Simulation summary

ZrV2 in P63/mmc, Ti substituting for V (site 2 of 2), 1 in 24
functional: DFT-r2SCAN
density of states within about 0.4 eV of the Fermi level: 1.650 states/eV per atom

PtTe (platinum telluride) in R-3m, no. 166
functional: rVV10
density of states within about 0.4 eV of the Fermi level: 0.508 states/eV per atom